Simulation summary

| crystal | space group | method | result |
|---|---|---|---|
| monoclinic AsS<sub>2</sub> | P2<sub>1</sub> | diffusion Monte Carlo on cohesion (with LDA's fixed nodes, against r2SCAN+rVV10) | correction by diffusion Monte Carlo to the cohesive energy -0.23 eV per atom |
| CuHgO2 | P21/c | r2SCAN+U | energy of formation -0.6 eV/atom |